Computed values

MnHfF₆ (Fm-3m), neutral manganese monovacancy (VMn), 32-atom supercell
functional: r²SCAN
mean radial shift ⟨Δr⟩ of the defect's first neighbours (negative if inward): 0.095 Å
largest displacement of a host atom: 0.119 Å

Sc8Te (P-62m), neutral Sc vacancy (12-fold site), 27-atom cell
functional: r²SCAN
mean radial shift ⟨Δr⟩ of the defect's first neighbours (negative if inward): -0.005 Å
largest displacement of a host atom: 0.105 Å

NbMo₁₁Al₄ (Amm2), neutral molybdenum monovacancy (VMo) (site 5 of 6), 32-atom supercell
functional: r²SCAN
mean radial shift ⟨Δr⟩ of the defect's first neighbours (negative if inward): -0.003 Å
largest displacement of a host atom: 0.072 Å

SrZn₃Ga₉ (P-1), neutral gallium monovacancy (VGa) (next to 8 Ga, 2 Sr and 2 Zn), 26-atom supercell
functional: GGA-PBEsol
mean radial shift ⟨Δr⟩ of the defect's first neighbours (negative if inward): -0.072 Å
largest displacement of a host atom: 0.157 Å

Al₅N₃O₃ (Pmm2), neutral oxygen monovacancy (VO) (2-fold site), 44-atom supercell
functional: HSE
mean radial shift ⟨Δr⟩ of the defect's first neighbours (negative if inward): -0.155 Å
largest displacement of a host atom: 0.184 Å

Ti₃RuCu₂ (P4/mmm), neutral titanium monovacancy (VTi) (next to 4 Cu and 4 Ru), 24-atom supercell
functional: r²SCAN
mean radial shift ⟨Δr⟩ of the defect's first neighbours (negative if inward): -0.138 Å
largest displacement of a host atom: 0.315 Å

BaAu2GaSi (P4/nmm), neutral Ga vacancy, 30-atom cell
functional: r²SCAN
mean radial shift ⟨Δr⟩ of the defect's first neighbours (negative if inward): 0.106 Å
largest displacement of a host atom: 0.182 Å

MnAu5Cu (P4/mmm), neutral Cu vacancy, 28-atom cell
functional: r²SCAN
mean radial shift ⟨Δr⟩ of the defect's first neighbours (negative if inward): -0.090 Å
largest displacement of a host atom: 0.092 Å

Cr₂Ru (Fd-3m), neutral ruthenium monovacancy (VRu), 24-atom supercell
functional: r²SCAN
mean radial shift ⟨Δr⟩ of the defect's first neighbours (negative if inward): -0.010 Å
largest displacement of a host atom: 0.040 Å

Y3Sc2InN6 (P2/m), neutral Sc-on-Y antisite (site 2 of 2), 24-atom cell
functional: HSE
mean radial shift ⟨Δr⟩ of the defect's first neighbours (negative if inward): -0.064 Å
largest displacement of a host atom: 0.071 Å

WMo₂SnS₈ (P-6m2), neutral sulfur monovacancy (VS) (site 1 of 4), 48-atom supercell
functional: r2SCAN+D3(BJ)
mean radial shift ⟨Δr⟩ of the defect's first neighbours (negative if inward): -0.033 Å
largest displacement of a host atom: 0.037 Å

MnFeAl₁₂ (Amm2), neutral aluminum monovacancy (VAl) (next to 9 Al and 2 Mn), 28-atom supercell
functional: r²SCAN
remark: doubtful
mean radial shift ⟨Δr⟩ of the defect's first neighbours (negative if inward): -0.019 Å
largest displacement of a host atom: 0.094 Å

Ca₂RhIn₈ (P4/mmm), neutral indium monovacancy (VIn) (site 3 of 3), 33-atom supercell
functional: r²SCAN
mean radial shift ⟨Δr⟩ of the defect's first neighbours (negative if inward): -0.127 Å
largest displacement of a host atom: 1.437 Å

Ti₆InBi (Amm2), neutral antisite indium on the titanium sublattice (InTi) (site 4 of 4), 32-atom supercell
functional: r²SCAN
mean radial shift ⟨Δr⟩ of the defect's first neighbours (negative if inward): 0.032 Å
largest displacement of a host atom: 0.194 Å

ScHfPd6 (P63/mmc), neutral Pd vacancy (site 1 of 2), 32-atom cell
functional: r²SCAN
mean radial shift ⟨Δr⟩ of the defect's first neighbours (negative if inward): -0.020 Å
largest displacement of a host atom: 0.063 Å

BaMnAl3 (Pm-3m), neutral Al vacancy, 40-atom cell
functional: GGA-PBEsol
mean radial shift ⟨Δr⟩ of the defect's first neighbours (negative if inward): -0.044 Å
largest displacement of a host atom: 0.149 Å